Computed values

Within Boltzmann equation in r²SCAN, spinel MgCo<sub>2</sub>O<sub>4</sub> (temperature: 300, grain: 2000) is found to have an average lattice thermal conductivity at 300 K from the Boltzmann transport equation with r2SCAN of 64.19 W m⁻¹ K⁻¹, a smallest eigenvalue of the κ<sub>L</sub> tensor at 300 K (r2SCAN-BTE) of 64.19 W m⁻¹ K⁻¹, a ratio of largest to smallest principal lattice thermal conductivity at 300 K from the phonon Boltzmann equation at the r²SCAN level of 1.00, a r2SCAN BTE mode-averaged phonon linewidth normalized by frequency at 300 K of 0.39 %, a r2SCAN BTE coherent share of κ<sub>lat</sub> at 300 K of 1.67 % and an average lattice thermal conductivity at 300 K for a grain size of 2000 nm (BTE, r2SCAN) of 53.45 W m⁻¹ K⁻¹.
Within HSE06, rhombohedral Ag<sub>7</sub>Cd<sub>3</sub>Ga<sub>9</sub>Te<sub>20</sub> (space group No. 146) is found to have a theoretical E<sub>g</sub>^dir of 1.59 eV.
Within r²SCAN, the monoclinic Te<sub>2</sub>Se(310) surface (space group No. 5) is found to have a γ<sub>surf</sub> of 0.12 J/m2.
Within r²SCAN, AgCuF5 (space group C2/c) is found to have a bulk modulus of 47 GPa.
Within r²SCAN, orthorhombic La<sub>12</sub>Ni<sub>5</sub>Bi (space group No. 71) is found to have a net spin moment of 0.00 μB per atom.
Within r²SCAN, the monoclinic KTlRe<sub>2</sub>O<sub>8</sub>(010) surface (space group No. 4) is found to have a γ<sub>surf</sub> of 0.15 J/m2.
K2C6(CN) (space group P3m1) was studied in r²SCAN, where its theoretical band gap equals 0.00 eV.
hexagonal AlTe (space group No. 194) was studied in HSE06+D3, where its heat of formation equals -0.39 eV/atom.